Computed values

compound; symmetry; system; theory; result
Pb₂Sn₆O; P3̄m1; -; HLE17; theoretical band gap 0.00 eV
C4Cl4S3; P-1; at 2 GPa; LDA; hole mass (harmonic mean over directions) 2.780 m_e